Calculated properties

Crystal	System	Functional	Remark	Result
gas-phase ion-pair formation e⁻ + AsCl2(hmds) → AsCl(hmds)⁺ + Cl⁻ + e⁻	hmds: bis(trimethylsilyl)amido	B2GP-PLYP-D3(BJ)//ωB97X-D3(BJ)	not checked against measurements	thermochemical threshold at 0 K 6.33 eV
Si dangling bond (backed by three C) with added S near the interface of nitrided SiO2 on the polar faces of 4H-SiC	0.7 Å into the 4H-SiC from interface 1 (4H-SiC Si face (0001), SiO2 nitrided)	DFT (r2SCAN)	one site in one model; the site was built around H, so may be tight; a lower structure may be missing; its depth differs with its charge; not checked against measurements	passivation reaction energy (negative if exothermic) exchanging atoms with orthorhombic S8 (Fermi level at mid-gap of 4H-SiC) -0.58 eV; passivation reaction energy (negative if exothermic) from H2S, releasing H2 (Fermi level at mid-gap of 4H-SiC) -0.29 eV